We ran r2SCAN on Ti₂MoNi₉ (P4/mmm) and found that its ε_2^inter(3 eV) is 23 and its ε_2^inter(5 eV) is 6.7.

When KCoRuCl₆ (C2) is calculated with r2SCAN+U+rVV10, the average volume per atom is 26 Å³/atom.

We ran r2SCAN on YMgAl₂ (P4/mmm) and found that its Y-site V_zz is -1.33 ×10²¹ V/m², its EFG asymmetry parameter η at the Y site is 0.00, its Mg-site V_zz is 0.47 ×10²¹ V/m², its EFG asymmetry parameter η at the Mg site is 0.00, its abs(C_Q) for Mg is 2.27 MHz and its highest zero-field quadrupole resonance frequency of the Mg nuclei is 0.682 MHz.

When CaAgBiTe₃ (P2₁/m) is calculated with r2SCAN+rVV10, the average volume per atom is 31 Å³/atom.